* low-density a-InGaZnO4 (ρ = 5.53 g/cm³), O atom (bonded to 2 In and 2 Ga; 3.66 Å from the defect) at an O vacancy (charge +2; the missing O was bonded to 2 In and 1 Zn; nearest metals In at 2.2 Å, In at 2.4 Å, Zn at 2.6 Å, Zn at 3.7 Å and Zn at 3.7 Å): r²SCAN (remark: such values missed their lab check; a learned potential made the glass) ¹⁷O QCC (C_Q) 1.66 MHz, η (EFG) 0.20